| crystal | space group | case | functional | remark | result |
|---|---|---|---|---|---|
| Ti₄IrAg | No. 123 | - | LDA (VWN) | - | average DOS within approximately ±0.2 eV of the Fermi level 0.555 states/eV per atom |
| 1T-VTe₂ | - | -4.5% biaxial strain in the (0001) plane, other dimensions held | LDA | - | average DOS within approximately ±0.2 eV of the Fermi level 0.883 states/eV per atom; average electron speed at the Fermi level 2.953 10⁵ m/s; largest on-site spin moment 0.000 Bohr magnetons |
| ordered Mg₀.₅Cd₁.₅Pd | No. 191 | - | GGA-PBEsol | - | average DOS within approximately ±0.2 eV of the Fermi level 0.391 states/eV per atom; polycrystalline shear modulus in the Voigt-Reuss-Hill approximation 26.73 GPa; modulus of elasticity (Hill average) 72.97 GPa; elastic stiffness constant C11 104.9 GPa; elastic stiffness constant C12 73.53 GPa; elastic stiffness constant C13 72.99 GPa |
| MoCuAl2 | P4/mmm | - | GGA-PBEsol | - | average DOS within approximately ±0.2 eV of the Fermi level 0.620 states/eV per atom; average electron speed at the Fermi level 3.319 10⁵ m/s; spin polarisation near the Fermi level 6.22 %; polycrystalline shear modulus in the Voigt-Reuss-Hill approximation 78.84 GPa; modulus of elasticity (Hill average) 203.5 GPa; elastic stiffness constant C11 219.1 GPa |
| Fe₃MgSn₂ | No. 191 | - | PBEsol+SOC | - | average DOS within approximately ±0.2 eV of the Fermi level 0.700 states/eV per atom; largest on-site spin moment 1.866 Bohr magnetons; largest magnitude of the atomic orbital moment μL 0.074 Bohr magnetons |
| Mg4Cu2SnGe | P-6m2 | - | optB88-vdW | - | average DOS within approximately ±0.2 eV of the Fermi level 0.351 states/eV per atom |
| TaW₃Mo₄ | No. 25 | - | HSEsol | - | average DOS within approximately ±0.2 eV of the Fermi level 0.382 states/eV per atom |
| SrAg₂Ga | No. 166 | +0.8% uniaxial strain along [1-100] | GGA-PBEsol | - | average DOS within approximately ±0.2 eV of the Fermi level 0.494 states/eV per atom; average electron speed at the Fermi level 6.817 10⁵ m/s; strain energy per atom 0.380 meV per atom; tension-positive uniaxial stress 0.686 GPa |
| BaLaCoO₄ | No. 107 | - | r²SCAN | - | average DOS within approximately ±0.2 eV of the Fermi level 0.330 states/eV per atom; spin polarisation near the Fermi level -47.30 %; largest on-site spin moment 2.333 Bohr magnetons |
| HfNiGe | No. 186 | - | LDA | - | average DOS within approximately ±0.2 eV of the Fermi level 0.241 states/eV per atom |
| Ti₅Ta | No. 2 | - | HSE | - | average DOS within approximately ±0.2 eV of the Fermi level 0.862 states/eV per atom |
| LaNi₂Si | No. 166 | - | HISS | doubtful: the average over energy may be far from the value at the Fermi level itself, and can even change the other way | average DOS within approximately ±0.2 eV of the Fermi level 0.428 states/eV per atom |
| Mg₂Zr₂Cd | No. 139 | - | GGA-PBEsol | - | average DOS within approximately ±0.2 eV of the Fermi level 0.912 states/eV per atom; elastic stiffness constant C11 73.44 GPa; elastic stiffness constant C12 74.16 GPa; elastic stiffness constant C13 58.28 GPa; elastic stiffness constant C33 86.14 GPa; elastic stiffness constant C44 65.50 GPa |
| Ti₃AuAl₂ | No. 123 | - | GGA-PBEsol | - | average DOS within approximately ±0.2 eV of the Fermi level 0.928 states/eV per atom; polycrystalline shear modulus in the Voigt-Reuss-Hill approximation 64.55 GPa; modulus of elasticity (Hill average) 166.5 GPa; elastic stiffness constant C11 183.3 GPa; elastic stiffness constant C12 98.71 GPa; elastic stiffness constant C13 108.9 GPa |
| AuCu₂Zn | No. 119 | - | TM | - | average DOS within approximately ±0.2 eV of the Fermi level 0.294 states/eV per atom; average electron speed at the Fermi level 11.03 10⁵ m/s |
| Hf₄O | No. 221 | - | r2SCAN+SOC | - | average DOS within approximately ±0.2 eV of the Fermi level 0.645 states/eV per atom |